{"formula": "the gas-phase dissociative electron attachment e⁻ + AlCl2(OPh) → AlCl(OPh)⁻ + Cl", "xc": "CCSD(T)//ωB97X-D3(BJ)", "remark": "not checked against measurements", "thermochemical threshold energy at 0 K [eV]": 2.71}
{"formula": "amorphous SiO2 with a monoclinic HfO2(001) overlayer", "case": "Hf atom (bonded to 5 O at 1.95 to 2.12 Å; 2.1 Å from the defect's centre; 1.7 Å into the monoclinic HfO2 from the interface) at an O vacancy (charge +2; 0.8 Å into the monoclinic HfO2 from the interface) in a stack", "xc": "r²SCAN ΔSCF on HSE06 geometries", "remark": "atoms' shifts narrowly missed their lab check; one small model of the interface; the frozen core made Hf's shifts 21% too large in test molecules; not converged with the cell's size", "core-level Hf 4f binding-energy shift (relative to the same atom without the defect) [eV]": 1.45}
{"formula": "the reaction 4 Ni2Al3(s) + [Al(N(CH3)2)3]2(g) → 8 NiAl(s) + 6 AlN(s) + 3 C(s) + 9 CH4(g)", "xc": "r²SCAN+rVV10//rev-vdW-DF2", "remark": "this method missed its lab check, putting depositions too far uphill", "electronic reaction energy [eV]": -18.12, "reaction free energy with each gas at 1 bar (200 °C) [eV]": -23.66, "reaction free energy with each gas at 1 bar (300 °C) [eV]": -24.64, "reaction free energy with each gas at 1 bar (400 °C) [eV]": -25.60}
{"formula": "amorphous InGaO_x (In/Ga = 2/1)", "case": "O atom (bonded to 1 In and 2 Ga; 2.74 Å from the defect) at interstitial H (charge -1; as a hydroxyl; nearest metals In at 2.5 Å, Ga at 2.6 Å, In at 2.6 Å, In at 2.7 Å and In at 3.3 Å)", "xc": "r2SCAN", "remark": "not checked against measurements; a learned potential made the glass; metals trap two of the electrons, and in HSE06 such forms are almost never as stable as charge +1; without the cell's charged background, about 0.2 eV higher per unit of positive charge; with the core hole its sign may differ", "initial-state O 1s binding-energy shift (relative to its element's mean in the defect-free film) [eV]": 0.38, "initial-state O 1s binding-energy shift (relative to the same atom without the defect) [eV]": -0.13}
{"formula": "cleavage of Si-O in Si(OH)3-OC(O)CH3 (cluster model for deposited SiO2) by H3PO4, in water", "case": "3 further explicit waters, etchant at 1 mol/L, associative path", "xc": "LC-ωPBE-D3(BJ)/SMD//B3LYP-D4", "remark": "this method missed its lab check", "Gibbs energy of the reactant complex relative to the separated reactants (25 °C) [kJ/mol]": 12.6, "Gibbs energy of the first transition state relative to the separated reactants (Si-O forms, 25 °C) [kJ/mol]": 39.5, "Gibbs energy of the intermediate relative to the separated reactants (adduct, 25 °C) [kJ/mol]": 21.7, "Gibbs energy of the product complex relative to the separated reactants (25 °C) [kJ/mol]": -13.1}
{"formula": "reaction TaH2(NH3)Cp2* → TaH2Cp2* + NH3* on N-terminated ε-TaN(10-11)", "xc": "harmonic transition-state theory on RPBE//rev-vdW-DF2", "remark": "an adsorbate's ring lies on the surface, and has nearly left its metal", "log10 of the forward rate constant in s⁻¹ (200 °C)": 11.0, "log10 of the forward rate constant in s⁻¹ (300 °C)": 11.8, "log10 of the forward rate constant in s⁻¹ (400 °C)": 12.3, "log10 of the backward rate constant in s⁻¹ (300 °C, per site at unit coverages)": 0.8}
{"formula": "single Ge impurity atom in glassy SiOₓ with x = 1.5", "case": "charge 0, mean over cells", "xc": "PBEsol on r²SCAN geometries", "remark": "not checked against measurements; the glass is a bond-switching model", "barrier to migrate 10 Å from its lowest site [eV]": 2.30}
{"formula": "wurtzite GaN co-doped with Mg (8.33% of cation sites) and Si (8.33% of cation sites)", "case": "(0001) film at 0% biaxial strain, one quasi-random Ga40Mg4Si4N48 cell, uniform polarization reversal through the layered hexagonal structure", "xc": "PBEsol", "remark": "not checked against measurements", "switching barrier [meV per formula unit]": 515.7, "energy of the reversed state relative to the start, with the dopants left in place [meV per formula unit]": 2.1, "spontaneous polarization (half the charge switched along c) [μC/cm²]": 134.5}
{"formula": "gallium(III) nitride (GaN)", "sg": "P63mc, No. 186", "case": "ordered alloy with Sc on 1 of 6 Ga sites, wurtzite structure, neutral Ga5ScN6 cell of symmetry P31m, in shear on (10-10) along [-12-10], other stresses relaxed", "xc": "RPBE", "true shear stress (at 21% shear strain) [GPa]": 12.9, "true shear stress (at 24.5% shear strain) [GPa]": 13.6, "true shear stress (at 28% shear strain) [GPa]": 13.7, "true shear stress (at 31.5% shear strain) [GPa]": 13.2}
{"formula": "monoclinic hafnia", "sg": "P21/c, No. 14", "case": "calcium–titanium defect pair (Ca_Hf–Ti_Hf), charge -1, spin 1/2, about C1 symmetry, nucleus: Ca with 7 O at 2.19 to 2.53 Å, part of the defect, 4.51 Å from the atom with the most spin", "xc": "HSE06", "remark": "this charge is never the stable one; the isotropic part lacks core polarization", "principal ⁴³Ca hyperfine value (smallest in size) [MHz]": -2.80, "principal ⁴³Ca hyperfine value (middle in size) [MHz]": -2.80, "principal ⁴³Ca hyperfine value (largest in size) [MHz]": -5.43}
{"formula": "cubic triniobium aluminide (Nb3Al)", "sg": "Pm-3n, No. 223", "case": "free-standing 1.5 nm thick (100) film, 11 atomic layers, both faces Al/Nb-terminated", "xc": "PBEsol on rescaled r²SCAN geometries", "remark": "functionals differ widely on its moments", "largest atomic magnetic moment [μB]": 0.00}
{"formula": "an extra Ir atom in amorphous SrTiO3", "case": "charge 0, mean over cells", "xc": "r2SCAN", "remark": "a learned potential made the glass", "Bader charge of Ir (at the transition state of migration) [e]": 0.16, "net spin moment (at the transition state of migration) [μB]": 1, "distance from Ir to its nearest atom (at the transition state of migration) [Å]": 1.96, "strain energy of the glass (at the transition state of migration) [eV]": 2.85}
{"formula": "surface reaction SiH3N(CH3)2(ad) → SiH2N(CH3)2(ad) + H(ad) on the Si termination of C54-TiSi2(111) in the presence of 13.2 preadsorbed F atoms per nm²", "case": "1.36 nm² cell", "xc": "harmonic transition-state theory on r²SCAN+rVV10//rev-vdW-DF2", "remark": "the same calculation in rev-vdW-DF2 missed its lab check on clean surfaces' barriers; the surface itself rearranges; the layer rearranges into a lower form than its reference; it may split as it lands; the layer has a lower arrangement that the search missed; the barrier may be too high, as the path starts above the reactants' lowest state; counts from the reactant's rearranged layer; the top may be too high, as its layer is in a higher form than the reactant's; the search may have missed a lower arrangement of the layer; may include a further rebuilding of the surface; the layer is metastable; may be too fast, as any rise to the separated fragments isn't counted", "log10 of the forward rate constant in s⁻¹ (200 °C)": 0.5, "log10 of the forward rate constant in s⁻¹ (300 °C)": 2.9, "log10 of the forward rate constant in s⁻¹ (400 °C)": 4.6}
{"formula": "breaking of the Sn-O bond in a cluster model of SnO2, Sn(OH)3-OSn(OH)3, on reaction with HF2⁻ in the aqueous phase", "case": "4 further explicit waters, etchant at 1 mol/L, a path on which the metal first binds the new group", "xc": "PBE0-D3(BJ)/SMD//B3LYP-D4", "remark": "this method missed its lab check; includes the metal's uptake of water; the metal may hold too few waters; forms with a further bridge, which can be much lower, were left out", "Gibbs energy of the product complex relative to the separated reactants (25 °C) [kJ/mol]": -119.2}
{"formula": "one adsorbed Bi atom on an Zr(0001) substrate", "xc": "RPBE", "remark": "the same calculation in r2SCAN+rVV10 missed its lab check on metal adatoms; the program warned about an electronic state; the slab's magnetism may be an artefact", "adsorption energy from the free atom (negative if bound) [eV]": -3.531}
{"formula": "F at the Σ7 (321)[-111] symmetric tilt grain boundary in fcc Ir", "case": "substituting for Ir, 1.21 solute atoms per nm²", "xc": "PBEsol + Landauer transport", "remark": "the same calculation in r2SCAN missed its lab check on pure metals' clean boundaries; may not be converged", "specific resistance added to the clean boundary's [fΩ m²]": 0.016, "specific resistance [fΩ m²]": 0.740, "mean electron reflection probability [%]": 59.9, "Landauer conductance per area [×10¹⁵ S/m²]": 0.8098}